DFT results

ScTi3N4 [P63/mmc] (on the lattice of YTi3N4) was studied in r2SCAN, where its single-crystal elastic constant C33 equals 450.4 GPa, its single-crystal elastic constant C44 equals 133.0 GPa, its Poisson's ratio (Hill) equals 0.205, its longitudinal sound velocity v<sub>l</sub> (polycrystalline) equals 9.227 km/s, its transverse elastic wave velocity in the polycrystal equals 5.620 km/s and its Θ<sub>D</sub> (elastic) equals 843.8 K.

Within PBEsol, La2Zn5Al3 [P-4m2] is found to have a lowest zone-center optical phonon frequency (negative if imaginary) of 57.48 cm⁻¹.

Within HSE06+D3, C<sub>6</sub>H<sub>18</sub>Si<sub>2</sub>Po [C2/c, #15] is found to have a computed band-gap energy of 4.28 eV.

ordered In<sub>0.6</sub>Al<sub>0.4</sub>P<sub>0.4</sub>As<sub>0.6</sub> [Imm2, #44] was studied in AM05 (remark: doubtful: it includes the strain energy of another functional's geometry), where its formation energy from the elements equals -0.30 eV per atom.

magnesium gold antimonide (MgAuSb) [F-43m, #216] (under biaxial strain of +2% in the (001) plane) was studied in PBEsol (remark: without LO-TO splitting), where its highest optical phonon frequency at Γ equals 208 cm⁻¹.

indium aluminum antimonide (InAl<sub>5</sub>Sb<sub>6</sub>) [Pm, #6] (under biaxial strain of -0.5% in the (001) plane) was studied in LDA, where its computed smallest direct gap equals 1.052 eV.

Measurements on CaMoO3 (Pnma) find a formation enthalpy of -299.4 kcal/mol (298 K). Within vdW-DF2, CaMoO3 [I4/mcm] is found to have a formation energy from the elements of -2.73 eV per atom.

When unstrained HfO2 (tetragonal, P42/nmc) is measured, the density is 10 g/cm³ (high-temperature form). Within HSE06, hafnium(IV) oxide [Pbcn, #60] (+0.75% [001] uniaxial strain) is found to have a unit-cell parameter a of 4.854 Å, a lattice constant b of 5.715 Å, a lattice parameter c of 5.245 Å, a mass density of 9.609 g/cm3, an avg. NN distance r<sub>NN</sub> of 2.034 Å and a shortest Hf–neighbor distance in the first coordination shell of 2.034 Å.

ordered Ba<sub>0.5</sub>Sr<sub>0.5</sub>PbSe<sub>2</sub> [P2/m, #10] was studied in LDA, where its atomic volume equals 29.6 Å³/atom.

intermetallic MnFePt<sub>2</sub>Ni<sub>4</sub> [P-4m2, #115] was studied in r2SCAN, where its formation energy from the elements equals -0.26 eV per atom.

Within LAK, titanium cobalt vanadium silicide (Ti<sub>2</sub>CoVSi<sub>2</sub>) [R3m, #160] is found to have a magnetic moment of 0.29 μ_B/atom.

Within PBEsol, magnesium vanadium selenide (MgV<sub>2</sub>Se<sub>4</sub>) [Fd-3m, #227] is found to have an electronic density of states near the Fermi level (within about 0.4 eV) of 0.825 states/eV per atom, a spin polarisation in the vicinity of the Fermi level of 99.13 % and a largest local magnetic moment (spin contribution) of 1.912 μ_B.